According to DFT-HSE06, zinc substituting for gallium in trigonal Sc2Ir3Ga [P-3m1, #164] (1 out of 6) has a density of states within about 0.4 eV of the Fermi level of 0.152 states/eV per atom. According to r2SCAN+D3(BJ), indium substituting for magnesium (3-fold site) in monoclinic Ca3Mg7Zn4 [C2/m, #12] (1 out of 21) has a density of states within about 0.4 eV of the Fermi level of 0.506 states/eV per atom. At the DFT-r2SCAN level, monoclinic W2Mo [C2/m, #12] shows a density of states within about 0.4 eV of the Fermi level of 0.458 states/eV per atom. At the DFT-HSE06 level, N substituting for B in Sc2Rh5ZnB2 [P4/mbm] (1 in 8) shows a density of states within about 0.4 eV of the Fermi level of 0.268 states/eV per atom. According to DFT-r2SCAN, cobalt substituting for tin in NiAs-type SnCu (1 out of 16) has a density of states within about 0.4 eV of the Fermi level of 0.336 states/eV per atom, a spin polarisation near the Fermi level of -11.41 %, a net spin moment of the cell of 2.088 μB and a largest spin moment on one atom of 2.164 μB. According to DFT-PBEsol, rhombohedral Ta8Co3NiAl12 [R-3m, #166] has a density of states within about 0.4 eV of the Fermi level of 0.738 states/eV per atom and an energy of mixing from Ta2NiAl3 and Ta2CoAl3 in the R-3m structure of 1.264 meV/atom. At the HSE06+D3(BJ) level, trigonal ZrMo3S7Te [P3m1, #156] shows a density of states within about 0.4 eV of the Fermi level of 0.118 states/eV per atom. According to HISS, a neutral vacant copper site in rhombohedral Ti2CuAl3 [R-3m, #166] (48-atom supercell) has a density of states within about 0.4 eV of the Fermi level of 0.579 states/eV per atom. At the DFT-r2SCAN level, zinc substituting for copper in tetragonal Hf2CuAs4 [P-4m2, #115] (1 out of 4) shows a density of states within about 0.4 eV of the Fermi level of 0.200 states/eV per atom. According to DFT-PBEsol, Ag substituting for Al in NbRu2Al [Fm-3m] (25% Ag) has a density of states within about 0.4 eV of the Fermi level of 0.548 states/eV per atom. According to r2SCAN-L, a neutral Pt vacancy (site 1 of 3) in IrPt3Ge4 [Pm] (32-atom cell) has a density of states within about 0.4 eV of the Fermi level of 0.278 states/eV per atom. According to HSE12, a neutral C interstitial in Fe3CoSi4 [R3] (32-atom cell) has a density of states within about 0.4 eV of the Fermi level of 0.111 states/eV per atom, a spin polarisation near the Fermi level of 82.28 %, a net spin moment of the cell of 14 μB and a largest spin moment on one atom of 1.746 μB. According to MS-PBEl, monoclinic Y2Au2Zn2Hg [C2/m, #12] has a density of states within about 0.4 eV of the Fermi level of 0.497 states/eV per atom. At the rVV10 level, gallium substituting for titanium in monoclinic ZrTiTe4 [P2/m, #10] (1 out of 4) shows a density of states within about 0.4 eV of the Fermi level of 0.462 states/eV per atom. At the DFT (LDA) level, gallium substituting for titanium in cubic TiCu2Al [Fm-3m, #225] (25% Ga doping) shows a density of states within about 0.4 eV of the Fermi level of 0.417 states/eV per atom. According to DFT-r2SCAN, Cu substituting for Pt (13-fold site) in Pt2PdGe [Fmmm] (1 in 16) has a density of states within about 0.4 eV of the Fermi level of 0.303 states/eV per atom.